Heusler SnNi2Lu [#225], 119Sn Mössbauer effect by DFT-r2SCAN → Sn Mössbauer isomer shift with respect to CaSnO3 or SnO2 1.34 mm/s, Mössbauer quadrupole splitting of tin 0.00 mm/s